First-principles data

CoAu2AgIn (space group P3m1)
functional: TM
remark: doubtful: it includes the strain energy of another functional's geometry
formation energy: 0.18 eV per atom

HfSnGe2O8 (space group Cm)
functional: HSE06
formation energy: -2.09 eV per atom